Calculated properties

At the r²SCAN+D3(BJ)-ATM level, ZrTa₃C₄ [Pm3̄m] shows an incompressibility of 317 GPa. According to DFT (r2SCAN), Ag₂InGaTe₄ [I4̄] has an incompressibility of 44 GPa.